Computed values

K3BAs2 (C2/c), (110) surface, 6.3 Å film / HLE16 / ionisation energy 3.5 eV